Computed values

r2SCAN+rVV10 predicts that Pu3Rb2Se6 (space group #12) has a mean Bader basin volume V_Bader of Rb of 29.5 Å³, a mean Bader basin volume V_Bader of Pu of 21.1 Å³ and a mean Bader basin volume V_Bader of Se of 38.6 Å³.

r²SCAN predicts that Ba2Pt6GaAs (space group R-3m) has a mean Bader basin volume V_Bader of Ba of 25.8 Å³, a mean Bader basin volume V_Bader of Pt of 23.1 Å³, a mean Bader basin volume V_Bader of Ga of 13.2 Å³ and a mean Bader basin volume V_Bader of As of 15.4 Å³.

r²SCAN gives Cu5O13P3 (space group #11) a mean Bader basin volume V_Bader of Cu of 10.2 Å³, a mean Bader basin volume V_Bader of P of 2.8 Å³ and a mean Bader basin volume V_Bader of O of 13.8 Å³.

r²SCAN predicts that GaPd6Hf (space group #123) has a mean Bader basin volume V_Bader of Hf of 12.2 Å³, a mean Bader basin volume V_Bader of Pd of 16.3 Å³ and a mean Bader basin volume V_Bader of Ga of 12.4 Å³.

r²SCAN predicts that In3ZnSc2 (space group #69) has a mean Bader basin volume V_Bader of Sc of 13.7 Å³, a mean Bader basin volume V_Bader of Zn of 19.9 Å³ and a mean Bader basin volume V_Bader of In of 26.7 Å³.

r2SCAN+U predicts that PaNi2Rb3O6 (space group #12) has a mean Bader basin volume V_Bader of Rb of 20.5 Å³, a mean Bader basin volume V_Bader of Ni of 10.1 Å³, a mean Bader basin volume V_Bader of Pa of 15.7 Å³ and a mean Bader basin volume V_Bader of O of 13.5 Å³.

r²SCAN gives VPdCaO5 (space group #2) a mean Bader basin volume V_Bader of Ca of 12.0 Å³, a mean Bader basin volume V_Bader of Pd of 13.4 Å³, a mean Bader basin volume V_Bader of V of 7.5 Å³ and a mean Bader basin volume V_Bader of O of 13.8 Å³.

r²SCAN predicts that BaCa2MoO6 (space group R-3) has a mean Bader basin volume V_Bader of Ba of 27.9 Å³, a mean Bader basin volume V_Bader of Ca of 12.1 Å³, a mean Bader basin volume V_Bader of Mo of 8.5 Å³ and a mean Bader basin volume V_Bader of O of 16.5 Å³.

r²SCAN gives Sn2Pd2Ca (space group #129) a mean Bader basin volume V_Bader of Ca of 15.2 Å³, a mean Bader basin volume V_Bader of Pd of 24.1 Å³ and a mean Bader basin volume V_Bader of Sn of 24.0 Å³.

r²SCAN gives CuRu2Sc4 (space group #166) a mean Bader basin volume V_Bader of Sc of 12.0 Å³, a mean Bader basin volume V_Bader of Ru of 31.3 Å³ and a mean Bader basin volume V_Bader of Cu of 18.1 Å³.

r²SCAN predicts that γ-P3N5 has a mean Bader basin volume V_Bader of P of 3.4 Å³ and a mean Bader basin volume V_Bader of N of 12.9 Å³.

r²SCAN gives Sr2RhSn8 (space group P4/mmm) a mean Bader basin volume V_Bader of Sr of 18.5 Å³, a mean Bader basin volume V_Bader of Rh of 21.1 Å³ and a mean Bader basin volume V_Bader of Sn of 28.9 Å³.

r2SCAN+rVV10 gives BiAg2Sr2Sb (space group #187) a mean Bader basin volume V_Bader of Sr of 20.4 Å³, a mean Bader basin volume V_Bader of Ag of 26.4 Å³, a mean Bader basin volume V_Bader of Bi of 40.0 Å³ and a mean Bader basin volume V_Bader of Sb of 39.1 Å³.

r2SCAN+rVV10 predicts that C7H6ClN5Zn (space group Cc) has a mean Bader basin volume V_Bader of Zn of 11.5 Å³, a mean Bader basin volume V_Bader of C of 9.7 Å³, a mean Bader basin volume V_Bader of N of 13.8 Å³, a mean Bader basin volume V_Bader of H of 6.6 Å³ and a mean Bader basin volume V_Bader of Cl of 35.0 Å³.

r²SCAN predicts that Zn2Pd2La (space group #12) has a mean Bader basin volume V_Bader of La of 22.2 Å³, a mean Bader basin volume V_Bader of Pd of 21.3 Å³ and a mean Bader basin volume V_Bader of Zn of 16.1 Å³.

r²SCAN predicts that Rh2TaTi (space group #123) has a mean Bader basin volume V_Bader of Ti of 9.6 Å³, a mean Bader basin volume V_Bader of Ta of 14.2 Å³ and a mean Bader basin volume V_Bader of Rh of 18.5 Å³.

r2SCAN+rVV10 predicts that SnCu2BaSe4 (space group #40) has a mean Bader basin volume V_Bader of Ba of 27.1 Å³, a mean Bader basin volume V_Bader of Cu of 15.2 Å³, a mean Bader basin volume V_Bader of Sn of 21.6 Å³ and a mean Bader basin volume V_Bader of Se of 32.1 Å³.

r²SCAN predicts that Al9Ru2 (space group #14) has a mean Bader basin volume V_Bader of Ru of 39.2 Å³ and a mean Bader basin volume V_Bader of Al of 11.1 Å³.

r2SCAN+U gives Pd2CuO5 (space group #15) a mean Bader basin volume V_Bader of Cu of 9.8 Å³, a mean Bader basin volume V_Bader of Pd of 11.2 Å³ and a mean Bader basin volume V_Bader of O of 10.7 Å³.

r²SCAN predicts that HfCoAs (space group Pnma) has a mean Bader basin volume V_Bader of Hf of 13.3 Å³, a mean Bader basin volume V_Bader of Co of 12.5 Å³ and a mean Bader basin volume V_Bader of As of 18.1 Å³.

r²SCAN predicts that AuPdFe2 (space group #123) has a mean Bader basin volume V_Bader of Fe of 11.2 Å³, a mean Bader basin volume V_Bader of Pd of 16.1 Å³ and a mean Bader basin volume V_Bader of Au of 18.6 Å³.

r²SCAN gives AlAg2Sc6 (space group #71) a mean Bader basin volume V_Bader of Sc of 16.4 Å³, a mean Bader basin volume V_Bader of Ag of 31.2 Å³ and a mean Bader basin volume V_Bader of Al of 38.4 Å³.

r²SCAN predicts that Al3GaAu4Y2 (space group #115) has a mean Bader basin volume V_Bader of Y of 16.5 Å³, a mean Bader basin volume V_Bader of Au of 30.3 Å³, a mean Bader basin volume V_Bader of Ga of 15.8 Å³ and a mean Bader basin volume V_Bader of Al of 8.3 Å³.

r2SCAN+rVV10 gives Sn2AgSe4 (space group #82) a mean Bader basin volume V_Bader of Ag of 23.3 Å³, a mean Bader basin volume V_Bader of Sn of 23.6 Å³ and a mean Bader basin volume V_Bader of Se of 31.3 Å³.